{"formula": "hydroxylated (101) face of α-cristobalite SiO₂ with 4.9 OH nm⁻² present as single silanols", "case": "band of the antisymmetric Mo-Cl stretch of Cl bonded to Mo (the lower in wavenumber of 2 such; one mode per cell) at the reacting site before the step O-MoCl4* + H2O + H2O → O-MoCl3(OH)* + HCl + H2O (earlier: MoCl5 binds at O-H and loses Cl as HCl), 1.6 nm² per periodic cell", "xc": "DFT (PBEsol)", "remark": "not checked against measurements; less sure, as it couples to atoms that were held", "IR band intensity per simulation cell (electric field along the surface normal) [km/mol]": 3.8}
{"formula": "polar orthorhombic (Pca21) Hf0.5Zr0.5O2 with Sc on 6.25% of the cation sites and compensating vacancies on 1.56% of the O sites", "case": "(111) film at -3% biaxial strain, one quasi-random Hf15Zr15Sc2O63 cell, uniform polarization reversal through the tetragonal structure", "xc": "DFT (PBEsol)", "remark": "the same calculation in r2SCAN+rVV10 missed its lab check; probably an upper bound; real films switch at far lower fields", "intrinsic coercive field for forward switching, from the steepest slope of the energy path [MV/cm]": 7.1, "intrinsic Ec from the steepest slope of the path (backward) [MV/cm]": 7.7}
{"formula": "aluminum (111) surface, bare before adsorption, with 29.0 × 10¹⁴ F atoms/cm² adsorbed", "case": "0.83 nm² slab cell", "xc": "r2SCAN+rVV10", "remark": "a rebuilt layer, which a real surface needn't reach; from a provisional projection", "⟨ICOHP⟩ of intact Al–Al back bonds prior to surface modification (lifted surface Al bearing 6 added F) [eV]": -2.21, "modified-surface mean ICOHP for the intact backbonds to Al at a lifted surface Al atom that binds 6 of the introduced F atoms [eV]": -0.69}
{"formula": "rearranged bare monoclinic HfO₂(001) after adsorption of 11.4 HCl/nm²", "case": "1.05 nm² slab cell", "xc": "r2SCAN+rVV10", "remark": "a rebuilt layer, which a real surface needn't reach; from a provisional projection", "average Hf-O back-bond ICOHP before surface modification (bonds that stay intact, surface Hf that receives 1 added Cl) [eV]": -5.24, "mean ICOHP of the intact Hf–O back bonds after modification, for surface Hf bonded to 1 added Cl [eV]": -4.79}
{"formula": "monoclinic (P21/c) Hf0.5Zr0.5O2 with Al on 6.25% of the cation sites, Sc on 6.25% of the cation sites and compensating vacancies on 3.12% of the O sites", "case": "stress-free, one quasi-random Hf14Zr14Al2Sc2O62 cell", "xc": "r2SCAN+rVV10", "effective coordination number of scandium": 5.7, "mean interatomic distance from Sc to its bonded neighbors [Å]": 2.099, "effective coordination number of oxygen": 3.3, "mean interatomic distance from O to its bonded neighbors [Å]": 2.108}
{"formula": "reaction Rh(acac)3(g) + 9 H2O(g) → Rh(s) + 15 CO(g) + 39/2 H2(g)", "case": "acac: acetylacetonate", "xc": "ωB97M(2) with measured sublimation enthalpies", "remark": "the same calculation in ωB97M-V missed its lab check", "reaction enthalpy at 298 K [eV]": 16.92}
{"formula": "interstitial H in amorphous In-Ga-Zn oxide (In:Ga:Zn = 5:1:3)", "case": "mean over sites", "xc": "HSE06 + transition-state theory with r2SCAN prefactors", "remark": "a learned potential made the glass; not checked against measurements; in r2SCAN it would probably ionise first at some sites; a larger cell would probably lower r2SCAN's barrier at some sites", "common logarithm of the jump frequency in s⁻¹ for the lowest-barrier H migration step among metal cations, charge state -1, at 100 °C": 2.7, "common logarithm of the jump frequency in s⁻¹ for the lowest-barrier H migration step among metal cations, charge state -1, at 250 °C": 5.7, "common logarithm of the jump frequency in s⁻¹ for the lowest-barrier H migration step among metal cations, charge state -1, at 400 °C": 7.4}
{"formula": "amorphous phase of InGaZnO₄ (270 K/ps quench)", "case": "O atom (bonded to 1 In and 2 Ga at 1.81 to 2.13 Å), melt-quench model no. 4, without defects", "xc": "r2SCAN with semicore states", "remark": "such values missed their lab check; a learned potential made the glass", "¹⁷O QCC (C_Q) [MHz]": 4.38}
{"formula": "gas-phase reaction Rh(cod)Cp → RhCp + cod", "case": "cod: 1,5-cyclooctadiene", "xc": "ωB97M-V//PBE0-D3(BJ)", "remark": "not checked against measurements; unsure, as CCSD(T) disagrees", "298 K enthalpy of reaction [kJ mol⁻¹]": 332.6}
{"formula": "β-Ga₂O₃", "case": "V_O, threefold-coordinated O site with two octahedral Ga neighbors, neutral charge state, defect concentration 1×10²⁰ cm⁻³", "xc": "r2SCAN + T-matrix and Boltzmann transport", "remark": "this method missed its lab check; a lower structure may have been missed; this charge state may not be the stable one", "⟨τph-def⁻¹⟩ at 1.5 THz [ns⁻¹]": 190, "⟨τph-def⁻¹⟩ at 2 THz [ns⁻¹]": 26, "⟨τph-def⁻¹⟩ at 3 THz [ns⁻¹]": 20, "⟨τph-def⁻¹⟩ at 4 THz [ns⁻¹]": 47, "⟨τph-def⁻¹⟩ at 6 THz [ns⁻¹]": 53}
{"formula": "the gas-phase reaction Si(NMe2)4 + H2O → Si(NMe2)3(OH) + HNMe2", "xc": "CCSD(T)//PBE0-D3(BJ)", "remark": "not checked against measurements", "molar enthalpy of reaction, Δ_rH_m, at 298 K [kJ mol⁻¹]": -40.0}
{"formula": "non-crystalline In-Zn oxide of metal composition In:Zn = 1:3", "case": "O atom (neighbours Zn at 1.95 Å (which has 4 O), Zn at 1.98 Å (4 O), In at 2.08 Å (6 O), In at 2.08 Å (6 O)), no defects, quench #3, broadening = 1 eV, energy calibrated to expt. ZnO peak", "xc": "LAK with a full core hole on r2SCAN geometries", "remark": "such values missed their lab check; a learned potential made the glass", "O K-edge onset energy (σ = 0.25 Mb) [eV]": 532.23, "center of gravity of the O K-edge absorption from 528 to 548 eV [eV]": 538.77, "O K-edge XAS peak position (only peak) [eV]": 537.9}
{"formula": "initially bare (100) surface of TiN after replacing 1.4 N per nm² with 2 O each", "case": "reaction N(surface) + O2(g) → 2 O(surface) + 1/2 N2(g), 0.71 nm² slab cell", "xc": "RPBE//r2SCAN+rVV10", "remark": "not checked against measurements; a rebuilt layer, which a real surface needn't reach", "average ΔE of reaction over the coverage range from zero to the present coverage [eV]": -5.16}
{"formula": "the gas-phase dissociative electron attachment e⁻ + Si(OH)2(OMe)2 → Si(OH)(OMe)2 + OH⁻", "xc": "B2GP-PLYP-D3(BJ)//ωB97X-D3(BJ)", "remark": "not checked against measurements", "thermochemical threshold at 0 K [eV]": 4.09}
{"formula": "reaction Al(CH3CH(CH2)CH3)2(CH3CH(CH3)O)* → Al(CH3CH(CH2)CH3)2* + CH3CH(CH3)O* on Al-terminated Al3Ti(110)", "xc": "harmonic transition-state theory on RPBE//rev-vdW-DF2", "lg(k_fwd/s⁻¹) at 200 °C": 5.7, "lg(k_fwd/s⁻¹) at 300 °C": 6.9, "lg(k_fwd/s⁻¹) at 400 °C": 7.7, "300 °C reverse rate constant per site at unit coverages, log10(k/s⁻¹)": 5.7, "reactive sticking coefficient at 300 °C (log10)": -9.7}
{"formula": "HfF₄ (amorphous)", "case": "reaction Hf(acac)3* + F* + Sn(acac)2(g) → Hf(acac)4* + SnF(acac)(g) at a top Hf atom (originally bonded to 6 F), 1.39 nm² slab cell", "xc": "HSE06-D3(BJ)//r2SCAN+rVV10", "remark": "not checked against measurements; a state may be metastable; crowded by its periodic images; includes a rearrangement of the surface; one site of one small amorphous model", "energy change on ligand uptake [eV]": 0.44}